{"compound": "Cl4LiY", "space_group": "C2/m, #12", "system": "+2% uniaxial strain along [010]", "method": "vdW-DF-cx", "strain energy E_s [meV per atom]": 1.458, "uniaxial stress σ (positive in tension) [GPa]": 0.950}
{"compound": "3R-MoSe2", "system": "-1.6% uniaxial strain along [0001]", "method": "r2SCAN+D3(BJ)", "strain energy E_s [meV per atom]": 0.997, "uniaxial stress σ (positive in tension) [GPa]": -0.839}
{"compound": "CuLiMgS4Sn", "space_group": "I-4, #82", "system": "+1% biaxial strain in the (001) plane", "method": "r2SCAN", "strain energy E_s [meV per atom]": 0.837, "avg. in-plane stress (+ = tension) [GPa]": 0.619}
{"compound": "rutile O2Sn", "space_group": "P42/mnm, #136", "system": "+0.8% uniaxial strain along [110]", "method": "AM05", "strain energy E_s [meV per atom]": 0.664, "uniaxial stress σ (positive in tension) [GPa]": 2.522}
{"compound": "hexagonal perovskite Ba5O15Ta4", "system": "+3% biaxial strain in the (0001) plane, other dimensions held", "method": "PET-OMAD-S+D3(BJ) (machine-learned potential)", "strain energy E_s [meV per atom]": 23.94, "avg. in-plane stress (+ = tension) [GPa]": 8.603}
{"compound": "CO2", "space_group": "C2, #5", "system": "-3% biaxial strain in the (001) plane, other dimensions held", "method": "optB88-vdW", "strain energy E_s [meV per atom]": 17.89, "avg. in-plane stress (+ = tension) [GPa]": -10.73}
{"compound": "InKO2", "space_group": "P63/mmc, #194", "system": "-1% biaxial strain in the (11-20) plane", "method": "PBEsol", "strain energy E_s [meV per atom]": 1.664, "avg. in-plane stress (+ = tension) [GPa]": -1.876}
{"compound": "B2PSb", "space_group": "R3m, #160", "system": "+0.5% uniaxial strain along [0001]", "method": "PBEsol", "strain energy E_s [meV per atom]": 0.336, "uniaxial stress σ (positive in tension) [GPa]": 1.528}